First-principles data

Within r2SCAN, a (10-10)-oriented Ca3Pd2Ga3Ge surface (space group No. 189) (18.8 Å thick) is found to have a computed E_g of 0.0 eV.